Computed values

| formula | system | method | remark | ΔE(TS2) relative to separated reactants, Sn-F bond formation with H transfer [kJ mol⁻¹] |
|---|---|---|---|---|
| the aqueous cleavage of the Sn-N bond of Sn(OH)3-NHSn(OH)3 (a cluster model of the oxidised surface of a nitride of Sn) by HF2⁻ | 3 further explicit waters, etchant at 1 mol/L, a path on which the metal first binds the new group | ωB97M-V/SMD//B3LYP-D4 | this method missed its lab check; includes the metal's uptake of water; the metal may hold too few waters; forms with a further bridge, which can be much lower, were left out | -193.2 |